When InLiNa2P2 (P-4m2) is calculated with DFT (PBE), the shear modulus (Hill average) is 22.85 GPa, the Young's modulus (Hill average) is 57.04 GPa, the elastic constant C11 is 86.92 GPa, the elastic constant C12 is 7.50 GPa and the elastic constant C13 is 19.08 GPa.

When Ta3Cr3Ga2 (Pmm2) is calculated with PET-OMat-S (machine-learned potential), the shear modulus (Hill average) is 83.17 GPa and the Young's modulus (Hill average) is 215.2 GPa.

We ran rev-vdW-DF2 on cubic TlI and found that its shear modulus (Hill average) is 9.70 GPa, its Young's modulus (Hill average) is 25.22 GPa, its energy relative to the Cmcm structure is 8.31 meV/atom, its Poisson's ratio (Hill average) is 0.299 and its longitudinal speed of sound in a polycrystal is 2.137 km/s.

When ZrHfPb2 (Pmma) is calculated with PET-OMat-S (machine-learned potential), the shear modulus (Hill average) is 25.00 GPa, the Young's modulus (Hill average) is 68.19 GPa, the highest zone-centre vibration of the computed cell is 187.9 cm⁻¹, the Poisson's ratio (Hill average) is 0.364, the longitudinal speed of sound in a polycrystal is 3.145 km/s and the transverse speed of sound in a polycrystal is 1.456 km/s.